{"compound": "Ge1 O8 Si1 Zr2", "space_group": "#8", "method": "GLLB-SC", "remark": "doubtful", "average electron effective mass [m₀]": 0.89}
{"compound": "C4 Si1 Ti3", "space_group": "#215", "method": "GGA-PBEsol", "remark": "doubtful", "average electron effective mass [m₀]": 0.76}
{"compound": "AlSb (aluminum antimonide)", "space_group": "#216", "system": "biaxial ε∥ = -4.5%, (001) plane", "method": "r²SCAN+rVV10", "average electron effective mass [m₀]": 0.30, "experiment": "unstrained AlSb (F-43m): electron mass = 0.39 m_e (300 K)"}
{"compound": "Hf1 O10 Zr4", "space_group": "#166", "system": "at 20 GPa", "method": "r²SCAN", "average electron effective mass [m₀]": 0.84}
{"compound": "Pb8 S3 Se5", "space_group": "#6", "system": "(001) biaxial strain, ε∥ = +1.6%, ε⊥ = 0", "method": "mBJ", "remark": "doubtful", "average electron effective mass [m₀]": 0.20}
{"compound": "Hg1 Mg1 Te5 Zn3", "space_group": "#160", "method": "PBE+D3", "average electron effective mass [m₀]": 0.07}
{"compound": "Mn1 S2 Zn1", "space_group": "#8", "method": "mBJ", "average electron effective mass [m₀]": 1.39}
{"compound": "Ge1 Se1 Sn2 Te2", "space_group": "#164", "method": "optB88-vdW", "remark": "doubtful: the gap is so narrow that the bands may be inverted", "average electron effective mass [m₀]": 0.11}
{"compound": "ScSbSe3", "space_group": "R3m", "method": "DFT-LDA", "average electron effective mass [m₀]": 0.67}
{"compound": "senarmontite (antimony trioxide)", "method": "GLLB-SC", "average electron effective mass [m₀]": 0.60}
{"compound": "alpha-magnesium sulfate", "method": "GGA-PBEsol", "average electron effective mass [m₀]": 0.50}
{"compound": "La2ScAlO6", "space_group": "R-3", "method": "BLYP", "remark": "doubtful", "average electron effective mass [m₀]": 3.02}
{"compound": "Al1 Ga1 P1 Sb1", "space_group": "#24", "method": "GGA-PBEsol", "average electron effective mass [m₀]": 0.09}
{"compound": "Ba2 O6 P1 Sb1", "space_group": "#225", "method": "GGA-PBE", "average electron effective mass [m₀]": 0.38}
{"compound": "Mo1 S2 Se2 W1", "space_group": "#187", "method": "DFT-LDA", "average electron effective mass [m₀]": 0.49}
{"compound": "C1 O6 Si2", "space_group": "#21", "system": "at 2 GPa", "method": "DFT-LDA", "average electron effective mass [m₀]": 0.55}
{"compound": "Al2 N4 Sn1 Zn1", "space_group": "#6", "method": "r²SCAN", "average electron effective mass [m₀]": 0.20}
{"compound": "InF3 (indium fluoride)", "space_group": "#221", "system": "(001) biaxial strain, ε∥ = -3.6%, ε⊥ = 0", "method": "DFT-LDA", "average electron effective mass [m₀]": 0.42}
{"compound": "ZrTiO4 (zirconium titanate)", "space_group": "#31", "system": "biaxial ε∥ = -2%, (001) plane", "method": "DFT-LDA", "average electron effective mass [m₀]": 3.17}
{"compound": "O12 Si3 Sn2 Ti1", "space_group": "#3", "method": "r²SCAN", "average electron effective mass [m₀]": 0.86}
{"compound": "Al2 Bi1 La1 O6", "space_group": "#146", "method": "GGA-PBE", "average electron effective mass [m₀]": 0.39}
{"compound": "Al1 Ga1 In1 Sc1 Se6", "space_group": "#146", "method": "GGA-PBE", "average electron effective mass [m₀]": 0.12}
{"compound": "Ge2 Hf1 O8 Zr1", "space_group": "#12", "method": "AM05", "average electron effective mass [m₀]": 0.33}
{"compound": "O6 Pb1 Sr2 Ti1", "space_group": "#87", "method": "GGA-PBE", "average electron effective mass [m₀]": 0.40}